Calculated properties

According to HSE06-D3(BJ)//r2SCAN+rVV10, the reaction O-H* + O-Sn(OH)3* → (O)2Sn(OH)2* + H2O (condensation; following O-H* + SnCl4 → O-SnCl3* + HCl and then O-SnCl3* + H2O → O-SnCl2(OH)* + HCl and then O-SnCl2(OH)* + H2O → O-SnCl(OH)2* + HCl and then O-SnCl(OH)2* + H2O → O-Sn(OH)3* + HCl; the grafted Sn is bonded to one O and one OH of the surface) on OH-functionalized amorphous SiO2 (4.1 groups/nm²) (1.45 nm² cell) (remark: one patch of a glass that a learned potential made) has a lowest unoccupied level of the slab (after the step, with any gaseous product gone, relative to vacuum) of -3.10 eV.

According to r2SCAN+rVV10, the etch step (*Ge)GeH(OH)2 → *GeH + Ge(OH)2(g) (Ge(OH)2 leaving) on Ge(111) with a single hydrogen atom chemisorbed on each first-layer germanium atom (1.25 nm² cell) (remark: its k-points omit Γ, so the gap may be too wide) has a lowest unoccupied level of the slab (after the step, with any gaseous product gone, relative to vacuum) of -3.20 eV.

At the HSE06-D3(BJ)//r2SCAN+rVV10 level, the reaction CH3(g) + H* → CH4(g) (abstraction by a radical) at a surface Ge atom next to Ge on hydrogen-covered Si(001) with a (2×1) reconstruction (2.36 nm² cell) (remark: its k-points omit Γ, so the gap may be too wide) shows a lowest unoccupied level of the slab (after the step, with any gaseous product gone, relative to vacuum) of -3.92 eV.

According to HSE06-D3(BJ)//r2SCAN+rVV10, the reaction N-Zr(NH2)2(NMe2)* + NH3 → N-Zr(NH2)3* + HNMe2 (co-reactant's ligand exchange; following N-H* + Zr(NMe2)4 → N-Zr(NMe2)3* + HNMe2 and then N-Zr(NMe2)3* + NH3 → N-Zr(NH2)(NMe2)2* + HNMe2 and then N-Zr(NH2)(NMe2)2* + NH3 → N-Zr(NH2)2(NMe2)* + HNMe2; the grafted Zr is bonded to one N, one NH and one NH2 of the surface) on (0001) face of β-Si3N4 bearing 6.0 NH2 and 6.0 NH per 100 Å² (1.50 nm² cell) has a lowest unoccupied level of the slab (after the step, with any gaseous product gone, relative to vacuum) of -1.00 eV.